{"compound": "Nb6AsP5", "space_group": "Cm", "system": "Zr_Nb (site 4 of 6), 1 in every 18 substituted", "method": "LDA", "remark": "doubtful: it includes the strain energy of another functional's geometry", "energy of substitution [eV]": -0.37}
{"compound": "TiOF (titanium(III) oxyfluoride)", "space_group": "R-3m", "system": "(0001) face, 17.3 Å slab", "method": "PBEsol", "surface energy γ [J m⁻²]": 0.24}
{"compound": "Ag10P2S8ICl3", "space_group": "Cm", "method": "PET-MAD-S 1.6 (machine-learned potential)", "formation energy [eV atom⁻¹]": -0.39}
{"compound": "InGa2AlO6", "space_group": "R3", "system": "Cd_In, 1 in every 4 substituted", "method": "PBEsol", "unit-cell edge length a [angstrom]": 5.094, "lattice parameter c [angstrom]": 13.49, "mean dopant-site bond length (CN = 6) [angstrom]": 2.249, "per-atom volume change ΔV/V0 [%]": 0.321}
{"compound": "In2MoO6 (001) surface", "space_group": "P4_2/mnm", "system": "14.4 Å slab", "method": "PBE", "surface energy γ [J m⁻²]": 1.07}
{"compound": "rocksalt lead(II) telluride (110) surface", "system": "9.1 Å slab", "method": "PBE", "VBM depth below vacuum [eV]": 4.80, "observed": "PbTe (Fm-3m): ionisation energy = 5 eV (photoemission threshold)"}
{"compound": "PdNb2S6", "space_group": "C2/m", "system": "sheet, 1 layer", "method": "r2SCAN+rVV10", "formation energy [eV atom⁻¹]": -0.93}
{"compound": "ordered Sn0.5Ge0.5Se", "space_group": "P2_1/m", "system": "sheet, 1L", "method": "rev-vdW-DF2", "cleaving energy [J m⁻²]": 0.46}
{"compound": "zincblende Si0.5Ge0.5", "space_group": "F-43m", "method": "Tersoff (force field)", "highest phonon frequency at q = 0 for the cell used in the calculation [cm-1]": 446.5, "mixing enthalpy (reference states: Ge and Si, both in space group Fd-3m) [meV/atom]": 8.959}
{"compound": "cubic argentous oxide", "space_group": "Pn-3m", "method": "LDA", "remark": "doubtful: so small a gap may close between the k-points", "calculated band gap Eg [eV]": 0.02, "observed": "band gap = 1.2 eV (300 K)"}
{"compound": "CrB-type ZrNi (001) surface", "system": "8.1 Å slab", "method": "PW91", "work function Φ [eV]": 3.38}
{"compound": "1T-platinum diselenide", "method": "r2SCAN", "N(E) within ~0.2 eV of EF [states/eV per atom]": 0.194}
{"compound": "Cs3Rb5Pb2Cl12", "space_group": "R32", "method": "PBE", "crystal density [g/cc]": 3.357, "mean nearest-neighbour (NN) spacing [angstrom]": 3.111, "unit-cell edge length a [angstrom]": 13.29, "lattice parameter c [angstrom]": 16.17, "average bond length from Cs to its 6 closest atoms [angstrom]": 3.582, "average bond length from Rb to its 6 closest atoms [angstrom]": 3.441}
{"compound": "TiHfCN (11-20) surface", "space_group": "R3m", "system": "7.9 Å slab", "method": "PBE", "N(E) within ~0.2 eV of EF [states/eV per atom]": 0.291}
{"compound": "ordered Hf0.5Ti0.5O2 (110) surface", "space_group": "I4_1/amd", "system": "7.1 Å slab", "method": "LDA", "CBM depth below vacuum [eV]": 4.66}
{"compound": "InGaAlAs3", "space_group": "Pm", "method": "r2SCAN", "calculated maximum gap around the Fermi energy [eV]": 0.880, "calculated energy gap between occupied and unoccupied states [eV]": 0.880}
{"compound": "TiNbCo4", "space_group": "F-43m", "system": "H_i^{×}, 24-atom supercell, elemental reference states", "method": "SevenNet-0 (machine-learned potential)", "formation energy E_f [eV]": 0.10}
{"compound": "CuAl2-type Ta2Ni", "space_group": "I4/mcm", "system": "(101) surface, 5.7 Å film", "method": "PBE", "work function Φ [eV]": 4.16}
{"compound": "Pb6Sn2Se3Te5", "space_group": "Amm2", "method": "AM05", "V/N [Å^3/atom]": 31.8}
{"compound": "Hg3SeTe2", "space_group": "I-4m2", "system": "(100) surface, 4.5 Å film", "method": "r2SCAN", "mean nearest-neighbour (NN) spacing [angstrom]": 2.691, "film thickness t from the outermost nuclear positions [angstrom]": 3.120, "shortest interatomic distance d_min [angstrom]": 2.595}
{"compound": "Sc5InN6", "space_group": "Cmmm", "method": "mBJ", "calculated maximum gap around the Fermi energy [eV]": 1.264, "calculated energy gap between occupied and unoccupied states [eV]": 1.264}
{"compound": "BiInSe3", "system": "V_Se^{×} (next to 1 Bi and 2 In) in a sheet, 20 atoms/cell", "method": "PBE+D3(BJ)", "remark": "doubtful", "work function Φ [eV]": 4.86}
{"compound": "Rh (metallic rhodium)", "method": "PBE", "N(E) within ~0.2 eV of EF [states/eV per atom]": 1.274, "⟨vF⟩ [10⁵ m/s]": 6.192}
{"compound": "HfZr2CN2", "space_group": "P-3m1", "system": "B substituting for C, 1 in 4", "method": "AM05", "N(E) within ~0.4 eV of EF [states/eV per atom]": 0.273}
{"compound": "MoB2 (molybdenum diboride)", "space_group": "P6_3/mmc", "system": "C_B (site 2 of 3), 12.5% C doping", "method": "PBEsol", "N(E) within ~0.4 eV of EF [states/eV per atom]": 0.416}
{"compound": "Nb2O5 (niobia)", "space_group": "Pmmn", "system": "(010) face, 12.9 Å slab", "method": "PBEsol", "VBM depth below vacuum [eV]": 5.82, "observed": "Nb2O5 (phase not stated): ionisation energy = 7.79 eV"}
{"compound": "tetragonal hafnium dioxide (100) surface", "system": "3.5 Å slab", "method": "LDA", "mean nearest-neighbour (NN) spacing [angstrom]": 1.964, "film thickness t from the outermost nuclear positions [angstrom]": 1.862, "shortest interatomic distance d_min [angstrom]": 1.964}
{"compound": "Zr2CN (11-20) surface", "space_group": "R-3m", "system": "6.5 Å slab", "method": "PBEsol", "surface energy γ [J m⁻²]": 3.23}
{"compound": "Y2Sc3AlN6", "space_group": "C2/m", "method": "PBE", "remark": "doubtful: the gap is so narrow that the bands may be inverted", "mh* (harmonic average over directions) [mₑ]": 0.395}
{"compound": "LiSbSe2", "space_group": "P4/nmm", "system": "sheet, N = 2 layers", "method": "PBE+D3", "work function Φ [eV]": 4.80}
{"compound": "vacancy-ordered double perovskite cesium hexachloromolybdate(IV)", "system": "(111) face, 18.4 Å slab", "method": "PBE", "surface energy γ [J m⁻²]": 0.06}
{"compound": "Ti4NbN5 (001) surface", "space_group": "Immm", "system": "22.8 Å slab", "method": "PBE", "N(E) within ~0.2 eV of EF [states/eV per atom]": 0.457}